HISS gives O vacancy with added N near the amorphous SiO2/amorphous InGaZnO4 interface (1.3 Å from interface 1 on the amorphous InGaZnO4 side) (remark: one site in one model; a lower structure may be missing; the passivant doesn't stay bonded at the defect; includes a wider rearrangement of the stack; an unsure charge correction; not checked against measurements) a passivation reaction energy (negative if exothermic) exchanging atoms with N2 molecules (Fermi level at mid-gap of amorphous InGaZnO4) of 0.49 eV and a passivation reaction energy (negative if exothermic) from NH3, releasing 3/2 H2 (Fermi level at mid-gap of amorphous InGaZnO4) of 1.72 eV.